Computed values

According to r²SCAN, ScAlN2 (Pmmn) (+3% uniaxial strain along [100]) has a first-shell N bond distance (max.) of 2.263 Å and an average transverse strain of -0.525 %. According to r²SCAN, ordered Y₂Hf₀.₅Zr₀.₅N₃ (#12) (-1.2% (001) biaxial strain) has a first-shell N bond distance (max.) of 2.465 Å and a perpendicular strain ε⊥ along the (001) normal of 0.644 %. At the r²SCAN level, Sc2HfN (Immm) (+2.4% biaxial strain in the (001) plane) shows a first-shell N bond distance (max.) of 2.257 Å and a perpendicular strain ε⊥ along the (001) normal of -1.322 %. At the r²SCAN level, Y₂C₃N₆ (#12) (+2.4% (001) biaxial strain) shows a first-shell N bond distance (max.) of 1.240 Å and a perpendicular strain ε⊥ along the (001) normal of -0.807 %. According to r²SCAN, YMoN3 (Ama2) (-1.5% biaxial strain in the (010) plane) has a first-shell N bond distance (max.) of 2.164 Å and a perpendicular strain ε⊥ along the (010) normal of 1.522 %. According to GGA-PBEsol, ScGaAlN3 (Imm2) (-0.75% uniaxial strain along [010]) has a first-shell N bond distance (max.) of 2.192 Å and an average transverse strain of 0.208 %. According to rVV10, TaN2F4 (P-1) (+3% uniaxial strain along [001]) has a first-shell N bond distance (max.) of 1.104 Å and an average transverse strain of -0.458 %. According to r²SCAN, Mg₂GaPN₄ (#31) (+0.8% (001) biaxial strain) has a first-shell N bond distance (max.) of 1.684 Å and a perpendicular strain ε⊥ along the (001) normal of -0.466 %. According to r²SCAN, In₂Al₂N₃Sb (#6) (+1.5% (100) biaxial strain) has a first-shell N bond distance (max.) of 2.028 Å and a perpendicular strain ε⊥ along the (100) normal of -0.971 %. According to GGA-PBEsol, Sc₂AlN₃ (#71) has a first-shell N bond distance (max.) of 2.234 Å. According to r²SCAN, ordered In₀.₂₅Al₀.₇₅N (#38) (+3% (001) biaxial strain) has a first-shell N bond distance (max.) of 2.128 Å and a perpendicular strain ε⊥ along the (001) normal of -3.591 %. According to r²SCAN, LaLu3N2Se2F2 (Cm) (+1% biaxial strain in the (010) plane) has a first-shell N bond distance (max.) of 2.362 Å and a perpendicular strain ε⊥ along the (010) normal of -0.523 %. According to r²SCAN, Al₄NAs₃ (#38) has a first-shell N bond distance (max.) of 2.181 Å. At the r²SCAN level, Ta₃N₅ (#63) (+1.5% (010) biaxial strain) shows a first-shell N bond distance (max.) of 2.260 Å and a perpendicular strain ε⊥ along the (010) normal of -1.214 %. At the HSE06 level, InAl₂NAs₂ (#44) (-2.25% (100) biaxial strain) shows a first-shell N bond distance (max.) of 1.849 Å and a perpendicular strain ε⊥ along the (100) normal of 1.614 %. At the r²SCAN level, Ga₄Al₂N₄SbP (#8) (+3% (100) biaxial strain) shows a first-shell N bond distance (max.) of 2.117 Å and a perpendicular strain ε⊥ along the (100) normal of -1.402 %. According to r²SCAN, Sc2InN3 (Immm) (+0.8% biaxial strain in the (010) plane) has a first-shell N bond distance (max.) of 2.357 Å and a perpendicular strain ε⊥ along the (010) normal of -0.593 %. According to r²SCAN, Ge₂N₂O (#36) (-2% uniaxial deformation along [010]) has a first-shell N bond distance (max.) of 1.828 Å and an average transverse strain of 0.240 %. At the r²SCAN level, Ca₂N₂F (#15) (-2% (001) biaxial strain) shows a first-shell N bond distance (max.) of 1.324 Å and a perpendicular strain ε⊥ along the (001) normal of 1.192 %. According to r²SCAN, MgCN₂ (#62) has a first-shell N bond distance (max.) of 1.230 Å. According to r2SCAN+D3(BJ), C6H4ClNO2 (P1) (at 1 GPa) has a first-shell N bond distance (max.) of 1.338 Å and a volume change of -6.047 %. At the r²SCAN level, In₄Al₂NSbAs₄ (#6) (+0.5% uniaxial deformation along [100]) shows a first-shell N bond distance (max.) of 2.336 Å and an average transverse strain of -0.137 %. At the HSE06 level, ScMoN3 (Ama2) (+4.5% biaxial strain in the (100) plane) shows a first-shell N bond distance (max.) of 1.919 Å and a perpendicular strain ε⊥ along the (100) normal of -3.515 %. At the r²SCAN level, YScIn₂N₄ (#25) (-2% uniaxial deformation along [001]) shows a first-shell N bond distance (max.) of 2.396 Å and an average transverse strain of 0.477 %.